DFT results

Q: What does r²SCAN give for As substituting for Si at the Σ9 (221)[1-10] symmetric tilt grain boundary in diamond-cubic Si (charge 0, one solute atom per 1.33 nm²) (remark: not checked against measurements; a carrier is delocalized, so it depends on the cell's size)?
A: The segregation energy from a substitutional site in bulk Si (negative if bound) (most stable site) is -0.18 eV.